Relaxed structures from a DFT study of Ti on Ge's site in GeO2 (P3121)

They can include metastable forms and reference structures, such as a clean host or a free molecule. Learned potentials proposed many of the starting structures, and made any amorphous part.

A periodic cell (Ge41O84Ti, charge +1, net moment 1 μB), relaxed in HSE06:
126
Lattice="-2.4936 4.3191 -11.3491 12.4682 -4.3191 0 -9.9746 -8.6383 0" pbc="T T T"
Ge 1.362 -6.281 -11.347
Ge -1.105 -1.981 -11.344
Ge 3.815 -1.953 -11.317
Ge 1.405 2.363 -11.342
Ti -3.521 2.495 -11.246
O -9.228 -4.746 -10.851
O -4.249 -4.694 -10.84
O 0.751 -4.744 -10.826
O -6.739 -0.405 -10.847
O -1.713 -0.442 -10.808
O 3.234 -0.407 -10.812
O 8.248 -0.314 -10.682
O 1.221 -7.359 -9.986
O -3.832 -7.279 -9.962
O -6.252 -2.997 -9.97
O -1.25 -3.026 -9.96
O 3.714 -3.025 -9.96
O -3.689 1.238 -10.024
O 1.23 1.31 -9.967
Ge -10.21 -4.332 -9.473
Ge -5.236 -4.309 -9.454
Ge 4.748 -4.331 -9.46
Ge -0.227 -4.33 -9.445
Ge -2.691 -0.083 -9.42
Ge 2.245 0.008 -9.433
Ge 7.164 0.105 -9.357
O -1.278 2.99 -8.99
O -6.265 -5.609 -8.941
O -1.253 -5.628 -8.922
O 3.727 -5.633 -8.943
O -3.742 -1.353 -8.911
O 1.232 -1.305 -8.926
O 6.208 -1.28 -8.939
O -9.239 -3.922 -8.091
O -4.241 -3.935 -8.073
O 0.768 -3.916 -8.077
O 5.765 -3.903 -8.112
O -1.739 0.406 -8.057
O 3.246 0.425 -8.075
O -1.821 -8.169 -7.984
Ge -6.113 -6.671 -7.567
Ge 3.855 -6.704 -7.575
Ge 1.38 -2.377 -7.559
Ge 6.358 -2.364 -7.575
Ge -1.124 1.961 -7.581
Ge -1.127 -6.644 -7.515
Ge -3.621 -2.412 -7.525
O -4.47 -6.92 -7.056
O -6.971 -2.619 -7.063
O 8.012 -2.569 -7.08
O 0.519 1.741 -7.075
O 0.509 -6.928 -7.023
O -1.983 -2.631 -6.994
O 3.022 -2.601 -7.043
O 0.519 -10.331 -6.216
O 3.016 -6.054 -6.194
O -6.965 -6.021 -6.192
O -1.985 -5.97 -6.159
O -4.487 -1.74 -6.174
O 0.522 -1.725 -6.19
O 5.525 -1.736 -6.186
Ge -8.609 -6.266 -5.689
Ge -3.626 -6.269 -5.678
Ge 1.382 -6.282 -5.661
Ge 6.33 -6.278 -5.685
Ge 3.88 -1.948 -5.676
Ge 8.851 -1.92 -5.697
Ge -1.107 -1.958 -5.648
O 3.233 -9.058 -5.156
O -4.282 -4.74 -5.173
O 0.763 -4.737 -5.157
O 5.728 -4.738 -5.167
O 3.304 -0.386 -5.182
O -1.734 -9.031 -5.149
O -1.716 -0.41 -5.143
O -8.746 -7.353 -4.333
O -3.757 -7.324 -4.3
O 1.238 -7.336 -4.282
O -6.29 -3.017 -4.302
O 3.736 -3.002 -4.293
O 8.723 -2.995 -4.325
O -1.221 -2.988 -4.239
Ge 2.252 -8.652 -3.777
Ge -2.734 -8.628 -3.78
Ge -5.309 -4.365 -3.83
Ge -0.21 -4.331 -3.778
Ge 4.754 -4.314 -3.785
Ge 9.753 -4.278 -3.8
Ge 2.289 0.01 -3.827
O 1.311 -1.349 -3.358
O 1.229 -9.96 -3.257
O -6.302 -5.665 -3.274
O 3.725 -5.611 -3.26
O 8.717 -5.602 -3.309
O 6.219 -1.296 -3.268
O -1.249 -5.61 -3.244
O -6.744 -8.246 -2.411
O -1.75 -8.218 -2.402
O 3.257 -8.236 -2.415
O -4.317 -3.922 -2.445
O 0.783 -3.914 -2.403
O 5.771 -3.91 -2.427
O 10.699 -3.92 -2.377
Ge -3.833 -2.35 -1.973
Ge 1.485 -2.386 -1.982
Ge 1.356 -11.005 -1.872
Ge -6.127 -6.712 -1.886
Ge -1.123 -6.688 -1.879
Ge 3.864 -6.693 -1.905
Ge 6.367 -2.365 -1.902
O 2.993 -11.259 -1.362
O -4.48 -6.919 -1.38
O 0.513 -6.937 -1.357
O 5.512 -6.908 -1.379
O -2.096 -2.617 -1.377
O 3.079 -2.641 -1.375
O 8.01 -2.592 -1.382
O 0.53 -1.657 -0.695
O -4.44 -10.359 -0.512
O 0.507 -10.36 -0.496
O -6.973 -6.051 -0.517
O 3.024 -6.061 -0.517
O -1.992 -6.002 -0.53
O 7.964 -6.041 -0.518
Ge -1.146 -10.554 -0.002
Ge -3.628 -6.27 -0.006

A periodic cell (Ge41O84Ti), relaxed in HSE06:
126
Lattice="-2.4936 4.3191 -11.3491 12.4682 -4.3191 0 -9.9746 -8.6383 0" pbc="T T T"
Ge -3.635 -6.243 -11.346
Ge -1.122 -1.963 -11.337
O -9.213 -4.743 -10.841
O -4.25 -4.701 -10.839
O 0.752 -4.748 -10.824
O -6.744 -0.408 -10.839
O -1.729 -0.432 -10.799
O 3.231 -0.411 -10.835
O 8.216 -0.342 -10.752
O 1.227 -7.36 -9.987
O -3.814 -7.277 -9.952
O -6.256 -3 -9.969
O -1.256 -3.029 -9.966
O 3.717 -3.008 -9.98
O -3.704 1.274 -9.969
O 1.232 1.306 -9.978
Ge -10.208 -4.336 -9.47
Ge -5.237 -4.308 -9.456
Ge 4.742 -4.31 -9.463
Ge 2.252 0.002 -9.456
Ge -0.231 -4.328 -9.45
Ge -2.718 -0.035 -9.419
Ge 7.192 0.072 -9.414
O -1.256 2.995 -8.953
O -6.265 -5.609 -8.939
O -1.259 -5.624 -8.925
O 3.717 -5.61 -8.939
O -3.742 -1.342 -8.917
O 1.232 -1.302 -8.935
O 6.196 -1.269 -8.933
O -9.227 -3.906 -8.097
O -4.245 -3.927 -8.074
O 0.763 -3.908 -8.082
O 5.747 -3.89 -8.104
O -1.726 0.392 -8.052
O 3.246 0.423 -8.089
O -1.807 -8.187 -8.024
Ge -6.116 -6.676 -7.57
Ge 3.856 -6.687 -7.578
Ge 1.371 -2.367 -7.564
Ge 6.359 -2.352 -7.579
Ge -1.123 1.945 -7.567
Ge -1.138 -6.663 -7.534
Ge -3.621 -2.398 -7.54
O -6.971 -2.596 -7.063
O 8.002 -2.579 -7.065
O 0.52 1.725 -7.052
O -4.478 -6.914 -7.045
O 0.502 -6.922 -7.033
O -1.983 -2.628 -7.014
O 3.013 -2.595 -7.047
O 0.516 -10.345 -6.203
O -6.968 -6.026 -6.196
O -1.99 -5.993 -6.172
O 3.007 -6.047 -6.197
O -4.483 -1.735 -6.18
O 0.513 -1.712 -6.198
O 5.517 -1.725 -6.19
Ge -8.607 -6.267 -5.677
Ge -3.631 -6.259 -5.671
Ge 1.37 -6.272 -5.67
Ge 6.338 -6.275 -5.679
Ge -1.119 -1.953 -5.66
Ge 3.874 -1.946 -5.679
Ge 8.849 -1.938 -5.684
O 3.235 -9.055 -5.152
O -1.735 -9.041 -5.151
O -4.268 -4.729 -5.158
O 0.755 -4.733 -5.158
O 5.728 -4.736 -5.162
O 3.281 -0.394 -5.175
O -1.739 -0.416 -5.143
O -8.738 -7.342 -4.312
O -3.756 -7.327 -4.301
O 1.23 -7.333 -4.295
O -6.295 -3.027 -4.314
O -1.237 -3.005 -4.278
O 3.732 -3.007 -4.305
O 8.709 -3.009 -4.318
Ge -2.731 -8.628 -3.783
Ge 2.246 -8.642 -3.78
Ge -5.27 -4.326 -3.793
Ge -0.217 -4.316 -3.774
Ge 4.751 -4.313 -3.783
Ge 9.72 -4.316 -3.787
Ge 2.279 0.005 -3.808
O 1.22 -9.943 -3.26
O -6.276 -5.64 -3.27
O 3.719 -5.608 -3.259
O 8.677 -5.612 -3.291
O 1.291 -1.336 -3.324
O 6.219 -1.292 -3.264
O -1.248 -5.609 -3.248
O -6.73 -8.233 -2.415
O -1.745 -8.213 -2.409
O 3.237 -8.223 -2.412
O -4.288 -3.904 -2.42
O 0.797 -3.912 -2.416
O 5.758 -3.901 -2.423
O 10.696 -3.902 -2.401
Ge 1.346 -11.004 -1.884
Ge -6.119 -6.694 -1.891
Ge -1.126 -6.68 -1.881
Ge 3.852 -6.684 -1.896
Ge -3.664 -2.364 -1.923
Ge 1.454 -2.376 -1.937
Ge 6.365 -2.363 -1.898
O 2.987 -11.247 -1.372
O -4.478 -6.918 -1.372
O 0.51 -6.927 -1.357
O 5.49 -6.923 -1.378
O -2.037 -2.566 -1.377
O 3.086 -2.624 -1.401
O 8.007 -2.586 -1.38
O 0.583 -1.7 -0.597
O -4.442 -10.356 -0.509
O 0.504 -10.346 -0.507
O -6.978 -6.051 -0.521
O -1.987 -6.025 -0.517
O 3.007 -6.044 -0.516
O 7.969 -6.023 -0.543
Ge 3.851 -10.605 -0.002
Ge -3.626 -6.264 0
Ge 6.34 -6.267 -0.007
Ge 3.889 -1.957 -0.004
Ti -1.097 -1.9 0.001
